Calculated properties

1. amorphous SiO2 with 4.1 OH per nm², full inhibitor layer of (dimethylamino)dimethyl(3,3,3-trifluoropropyl)silane (bound by SiMe2(C2H4CF3)(NMe2) + H* → SiC5H10F3* + C2H7N), 1.45 nm² cell, 2.1 molecules per nm²: r²SCAN+rVV10 (remark: one patch of a glass that a learned potential made; the slab has a lower form) widest pinhole diameter upon removal of the most weakly adsorbed molecule 5.6 Å, θ_vdW 0.83, largest opening diameter 3.3 Å, ⟨z_top⟩ of the adsorbed molecules relative to the surface 4.1 Å
2. bare Ru(0001), full inhibitor layer of benzaldehyde (bound by benzaldehyde → C7H5O* + ½ H2), 1.57 nm² cell, 2.5 molecules per nm²: r²SCAN+rVV10 widest pinhole diameter upon removal of the most weakly adsorbed molecule 3.3 Å, θ_vdW 0.90, largest opening diameter 1.6 Å, ⟨z_top⟩ of the adsorbed molecules relative to the surface 3.6 Å
3. amorphous HfO2 with 6.7 OH per 100 Å² of surface, full inhibitor layer of trimethoxy(propyl)silane (bound by Si(nPr)(OMe)3 + H* → SiC5H13O2* + CH4O), 1.19 nm² cell, 2.5 molecules per nm²: r²SCAN+rVV10 (remark: one patch of a glass that a learned potential made) widest pinhole diameter upon removal of the most weakly adsorbed molecule 4.1 Å, θ_vdW 0.96, largest opening diameter 1.4 Å, ⟨z_top⟩ of the adsorbed molecules relative to the surface 4.5 Å
4. clean (110) facet of W, full inhibitor layer of acetone (bound by acetone → C3H5O* + ½ H2), 1.48 nm² cell, 4.7 molecules per nm²: r²SCAN+rVV10 widest pinhole diameter upon removal of the most weakly adsorbed molecule 3.5 Å, θ_vdW 0.95, largest opening diameter 1.5 Å, ⟨z_top⟩ of the adsorbed molecules relative to the surface 4.3 Å
5. bare Cu(111), full inhibitor layer of 1,2-ethanedithiol (bound by ethanedithiol → C2H5S2* + ½ H2), 1.48 nm² cell, 6.1 molecules per nm²: r²SCAN+rVV10 widest pinhole diameter upon removal of the most weakly adsorbed molecule 2.8 Å, θ_vdW 0.98, largest opening diameter 0.4 Å, ⟨z_top⟩ of the adsorbed molecules relative to the surface 6.1 Å
6. bare TiN(100) slab, full inhibitor layer of CF3COOH (bound by CF3COOH → C2O2F3* + ½ H2), 1.78 nm² cell, 5.6 molecules per nm²: r²SCAN+rVV10 widest pinhole diameter upon removal of the most weakly adsorbed molecule 3.1 Å, θ_vdW 0.94, largest opening diameter 0.9 Å, ⟨z_top⟩ of the adsorbed molecules relative to the surface 4.7 Å
7. amorphous Al2O3 with 7.2 OH per 100 Å² of surface, full inhibitor layer of methanesulfonic acid (bound by MeSO3H + OH* → CH3SO3* + H2O), 1.11 nm² cell, 3.6 molecules per nm²: r²SCAN+rVV10 (remark: one patch of a glass that a learned potential made; the slab has a lower form) widest pinhole diameter upon removal of the most weakly adsorbed molecule 4.9 Å, θ_vdW 0.78, largest opening diameter 1.8 Å, ⟨z_top⟩ of the adsorbed molecules relative to the surface 2.6 Å